Calculated properties

Formula & Symmetry & Theory & Remark & Result \\
\hline
NiPt & Pm-3m, cubic & MACE-MPA-0 (machine-learned potential) & doubtful: the cell is unstable against strain in DFT & elastic constant C11 157.3 GPa; elastic constant C12 239.0 GPa; elastic constant C44 113.8 GPa \\
Zn3TlPAs2 & P-6m2, hexagonal & PET-OMAD-S (machine-learned potential) & - & elastic constant C11 86.79 GPa; elastic constant C12 58.03 GPa; elastic constant C13 45.38 GPa; elastic constant C33 87.95 GPa; elastic constant C44 -4.78 GPa \\
LuHf2TaO8 & I-4 & MACE-MPA-0 (machine-learned potential) & - & elastic constant C11 361.2 GPa; elastic constant C12 107.9 GPa; elastic constant C13 86.00 GPa; elastic constant C33 310.3 GPa; elastic constant C44 21.91 GPa \\
SiPd & P63/mmc & SevenNet-l3i5 (machine-learned potential) & - & elastic constant C11 151.5 GPa; elastic constant C12 156.0 GPa; elastic constant C13 138.7 GPa; elastic constant C33 227.3 GPa; elastic constant C44 63.52 GPa \\
PbGeP2 & I-42d, tetragonal & PET-OMAD-S (machine-learned potential) & - & elastic constant C11 104.3 GPa; elastic constant C12 63.17 GPa; elastic constant C13 37.68 GPa; elastic constant C33 31.47 GPa; elastic constant C44 12.05 GPa \\
MoFeCo3Cu3 & P-4m2, tetragonal & EAM (force field) & - & elastic constant C11 124.0 GPa; elastic constant C12 145.6 GPa; elastic constant C13 120.7 GPa; elastic constant C33 137.6 GPa; elastic constant C44 80.71 GPa \\
bcc Ru & - & r²SCAN & doubtful: the cell is unstable against strain in DFT & elastic constant C11 65.87 GPa; elastic constant C12 428.4 GPa; elastic constant C44 185.8 GPa \\
AgAs3 & Pm-3m, cubic & GGA-PBE & doubtful: the cell is unstable against strain in DFT & elastic constant C11 57.81 GPa; elastic constant C12 87.96 GPa; elastic constant C44 -15.55 GPa \\